Computed values

Formula, Case, Functional, Remark, Cu 2p3/2 core-level binding energy relative to EF (calibrated against one experimental peak) [eV], Binding energy offset of the copper 2p3/2 photoemission peak from the substrate's own peak [eV], Initial-state part of BE(Cu 2p3/2) − BE(substrate Cu 2p3/2) [eV], ΔBE_final(Cu 2p3/2) vs. substrate peak [eV]
bare Cu(111) surface, "surface Cu atom (bonded to 6 Cu, and to 2 O of the adsorbate; 1.0 Å above the adsorbate-free surface's top heavy atom) beside the adsorbed product of the step O2 → O* + O* (O2 dissociates at its O-O bond), θ = 1.14 nm⁻²", r²SCAN ΔSCF on r²SCAN+rVV10 geometries, the product may have lower forms, 932.16, -0.64, -0.33, -0.31